Calculated properties

gas-phase dissociative ionization e⁻ + Nb(NtBu) → Nb + NtBu⁺ (rearranged) + 2 e⁻ / B2GP-PLYP-D3(BJ)//ωB97X-D3(BJ) (remark: not checked against measurements) / thermochemical threshold energy at 0 K 11.60 eV
the gas-phase dissociative electron attachment e⁻ + SiF2(OiPr) → SiF(OiPr) + F⁻ / r2SCAN-D4//ωB97X-D3(BJ) (remark: not checked against measurements) / thermochemical threshold energy at 0 K 1.48 eV
the gas-phase dissociative ionization e⁻ + Ti(OiPr)3 → Ti(OiPr)2⁺ + OiPr + 2 e⁻ / r2SCAN-D4//ωB97X-D3(BJ) (remark: not checked against measurements) / thermochemical threshold energy at 0 K 10.72 eV
gas-phase dissociative ionization e⁻ + BF3(NHMe2) → BF2(NHMe2) + F⁺ + 2 e⁻ / PBE0-D3(BJ)//ωB97X-D3(BJ) (remark: not checked against measurements) / thermochemical threshold energy at 0 K 24.57 eV